Calculated properties

[LDA] Co3 Ge1 Si2 (space group P-3m1, #164): total magnetic moment per atom = 0.21 μB per atom
[WC] Pu2Pt2In (space group P4/mbm) (remark: not the ground state): total magnetic moment per atom = 2.07 μB per atom
[HSE06] Co2 Pt1, film, in (110) orientation,, about 7 Å thick ({100} on the underlying cubic axes), with Rh for the outermost Co (remark: doubtful: the cells may be in different spin or electronic states, so their differences needn't come from the stated change): total magnetic moment per atom = 1.17 μB per atom
[r2SCAN] Mn1 N3 Zn2 (space group Cmc21, #36), (100) face, 4.7 Å film (remark: not the ground state): total magnetic moment per atom = 0.33 μB per atom
[r2SCAN] Co1 Pt3 (space group P4/mmm, #123), (110) face, 5.8 Å film: total magnetic moment per atom = 0.83 μB per atom
[PBEsol+SOC] C1 Co4 Ga2 Mn2 (space group I4/mmm, #139): total magnetic moment per atom = 0.84 μB per atom
[BEEF-vdW] RuNi3Cu2 (space group P3m1), (11-20) surface, 7.6 Å film: total magnetic moment per atom = 0.32 μB per atom
[r2SCAN] Al3 Co3 Ta2 (space group P-4m2, #115): total magnetic moment per atom = 0.60 μB per atom